DFT results

According to DFT-r2SCAN, a (010) slab of lithium hydrogen selenite (LiHSeO₃) [P2₁2₁2₁] (O termination above O and LiH, from the bulk band edges) has an EA of 1.7 eV. According to DFT-HSE06, selenium on the cadmium site in Cd₄TeSe₃ [P4̄3m] has a full width at half maximum of the emission band at room temperature for electron capture at charge +1 of 0.42 eV. According to DFT-HSE06, the (001) surface of K2NdP2S7 [P21/c] (ending in KS over P, from the bulk band edges) (remark: 4f levels left out) has an ionisation energy of 6.1 eV. According to DFT-HSE06, the magnesium-sulfur pair (Mg_Hf–S_O) in baddeleyite-type hafnium oxide has a pair binding energy (E_F = E_v + E_g/2, isolated defects minus complex) of 0.94 eV, a pair binding energy (n-type limit, E_F = E_c, isolated defects minus complex) of 0.82 eV and a pair binding energy (neutral pair from neutral constituents, isolated defects minus complex) of 3.49 eV. At the DFT-HSE06 level, Ga₂AlAsTe₃(010) [Cm] (Ga₂AlAsTe₃ termination above Ga₂AlAsTe₃, from the bulk band edges) shows an EA of 4.0 eV. At the DFT-r2SCAN level, hexagonal strontium aluminate(101̄0) [P6₃] (2 O termination above O, from the bulk band edges) shows an ionisation energy of 6.5 eV. According to DFT-r2SCAN, the (01-12) surface of AgMgF3 [R-3c] (ending in AgF over F, from the bulk band edges) has an ionisation energy of 6.5 eV. According to DFT-r2SCAN, Ca₂P₂Se₆(100) [P2₁/c] (Se termination above Se and Ca, from the bulk band edges) has an ionisation energy of 5.9 eV.